Computed values

crystal & symmetry & method & mean distance between the titanium site and the 6 closest atoms [angstrom] \\
\hline
TiAlTa2O8 & #3 & PBEsol & 2.005 \\
HfTi2S6 & #12 & r²SCAN+D3(BJ) & 2.431 \\
TiSn3S4Se4 & #6 & r²SCAN+rVV10 & 2.540 \\
Mo2TiSe6 & #12 & r²SCAN+rVV10 & 2.528 \\
TiSnSSe3 & #8 & r²SCAN+rVV10 & 2.565 \\
NbTiPt2S8 & #12 & r²SCAN+rVV10 & 2.453 \\